DFT results

## reaction Ir(MeCp)(cod)* → Ir(MeCp)* + cod* on Ir(111) precovered with 5.6 CO per nm², 1.61 nm² cell, cod: 1,5-cyclooctadiene
harmonic transition-state theory on optB88-vdW//rev-vdW-DF2 results
remark: the same calculation in rev-vdW-DF2 missed its lab check on clean surfaces' barriers; a lower path, on which other bonds change too, may exist; DFT didn't follow the whole path; may be too fast, as any rise to the separated fragments isn't counted
log10 of the rate constant of the forward reaction in s⁻¹ at 200 °C: -4.8
log10 of the rate constant of the forward reaction in s⁻¹ at 300 °C: -1.5
log10 of the rate constant of the forward reaction in s⁻¹ at 400 °C: 0.9
log10 γ (reaction probability per gas-phase collision with the surface, no blocking by the layer, 300 °C): -8.8

## reaction Rh(EtCp)(chd)* → Rh(chd)* + (EtCp)* on Rh(111) precovered with 7.6 O per nm², 1.57 nm² cell, chd: 1,3-cyclohexadiene
harmonic transition-state theory on r2SCAN+rVV10//rev-vdW-DF2 results
remark: the same calculation in rev-vdW-DF2 missed its lab check on clean surfaces' barriers; the energy of spin polarization is rev-vdW-DF2's; the layer rearranges into a lower form than its reference; includes a transfer of charge that depends on the cell, and is probably overstated; the layer has a lower arrangement that the search missed; counts from the reactant's rearranged layer; the top may be too high, as its layer is in a higher form than the reactant's; the search may have missed a lower arrangement of the layer; DFT didn't follow the whole path; the slab's lower magnetic state isn't used; may be too fast, as any rise to the separated fragments isn't counted
log10 of the rate constant of the forward reaction in s⁻¹ at 200 °C: -0.8
log10 of the rate constant of the forward reaction in s⁻¹ at 300 °C: 1.4
log10 of the rate constant of the forward reaction in s⁻¹ at 400 °C: 2.9

## splitting of surface-bound N₂O into surface-bound NO and N on the molybdenum (110) surface already carrying 2.3 ethylcyclopentadienyl ligands per square nanometer, A = 1.75 nm²
harmonic transition-state theory on rev-vdW-DF2 results
remark: this method missed its lab check on clean surfaces' barriers; an adsorbed state may be short-lived; it may split as it lands
log10 of the rate constant of the forward reaction in s⁻¹ at 200 °C: 7.5
log10 of the rate constant of the forward reaction in s⁻¹ at 300 °C: 8.5
log10 of the rate constant of the forward reaction in s⁻¹ at 400 °C: 9.2

## reaction Ru(C2H5)Cp(CO)2* → Ru(C2H5)(CO)2* + (Cp)* on Ru(10-15) precovered with 8.9 O per nm², A = 1.69 nm²
harmonic transition-state theory on optB88-vdW//rev-vdW-DF2 results
remark: the same calculation in rev-vdW-DF2 missed its lab check on clean surfaces' barriers; the layer rearranges into a higher form than its reference, and a lower one may exist; the layer has a lower arrangement that the search missed; the search may have missed a lower arrangement of the layer; DFT didn't follow the whole path; may be too fast, as any rise to the separated fragments isn't counted
log10 of the rate constant of the forward reaction in s⁻¹ at 200 °C: -5.7
log10 of the rate constant of the forward reaction in s⁻¹ at 300 °C: -2.4
log10 of the rate constant of the forward reaction in s⁻¹ at 400 °C: -0.1